Simulation summary

Task: estimate the r2SCAN result for a (111)-oriented surface of beta-molybdenum monoboride.
Answer: E_vac − EF 4.7 eV

Task: estimate the r2SCAN result for a (110)-oriented surface of CMnMo in P4/mmm, No. 123.
Answer: E_vac − EF 4.5 eV

Task: estimate the r2SCAN result for a (111)-oriented surface of C6Mn20Nb3 in Fm-3m, No. 225.
Answer: E_vac − EF 4.0 eV

Q: What does PBEsol give for the (111) surface of Ni6PtGa in P4/mmm?
A: The E_vac − EF is 4.8 eV.

Q: What does r2SCAN give for a (131)-oriented surface of OZr4 in Cmce, No. 64?
A: The E_vac − EF is 3.4 eV.

Q: What does r2SCAN give for a (01-12)-oriented surface of FeGeMn in P-3m1, No. 164?
A: The E_vac − EF is 4.4 eV.

Q: What does r2SCAN give for a (010)-oriented surface of cobalt diselenide in Pbca, No. 61?
A: The E_vac − EF is 4.8 eV.

Q: What does PBEsol give for a (101)-oriented surface of B2Ca2NiRh5 in P4/mbm, No. 127?
A: The E_vac − EF is 3.3 eV.

Task: estimate the r2SCAN result for a (10-2)-oriented surface of cobalt monosilicide in P21/c, No. 14 (spin-paired calculation).
Answer: E_vac − EF 4.9 eV
As measured, CoSi (P213) has a work function of 4.87 eV (polycrystal).

Task: estimate the PBEsol result for the (10-12) surface of Ti2Fe2GaC3 in P63/mmc (no spin).
Answer: E_vac − EF 4.2 eV

Q: What does PBEsol give for a (11-22)-oriented surface of Co2Mg3Ru in P-3m1, No. 164?
A: The E_vac − EF is 3.4 eV.

Task: estimate the r2SCAN result for a (010)-oriented surface of BC2Ta3 in Cmcm, No. 63.
Answer: E_vac − EF 3.1 eV

Q: What does PBEsol give for the (001) surface of Cr3Th4N8 in I4/mmm?
A: The E_vac − EF is 2.5 eV.

Q: What does r2SCAN give for the (114) surface of TcNi2B2 in Pmmm (no spin)?
A: The E_vac − EF is 5.2 eV.

Q: What does r²SCAN+rVV10 give for a (001)-oriented surface of CdInNaSb2 in P2/m, No. 10?
A: The E_vac − EF is 2.9 eV.

Task: estimate the r²SCAN+rVV10 result for a (110)-oriented surface of manganese disulfide in Fd-3m, No. 227.
Answer: E_vac − EF 5.6 eV

Task: estimate the r2SCAN result for a (231)-oriented surface of Co4Fe9 in I4/m, No. 87.
Answer: E_vac − EF 4.9 eV

Q: What does r²SCAN+D4 give for the (001) surface of YSbSe in P4/nmm?
A: The E_vac − EF is 5.1 eV.

Task: estimate the r²SCAN+rVV10 result for a (112)-oriented surface of AuHg2IrRh2Y2 in Pmmm, No. 47.
Answer: E_vac − EF 4.3 eV

Q: What does PBEsol give for a (11-23)-oriented surface of Re3Si in R-3c, No. 167?
A: The E_vac − EF is 5.0 eV.

Q: What does r2SCAN give for a (0001)-oriented surface of Fe2S4V in P-3m1, No. 164?
A: The E_vac − EF is 5.3 eV.

Task: estimate the r2SCAN result for a (101)-oriented surface of AsNbPV in P21/m, No. 11.
Answer: E_vac − EF 4.4 eV

Q: What does r2SCAN give for the (10-12) surface of Hf3SbAs2 in P63/mmc?
A: The E_vac − EF is 3.5 eV.

Task: estimate the r2SCAN result for a (110)-oriented surface of O4TaW in I41md, No. 109.
Answer: E_vac − EF 4.8 eV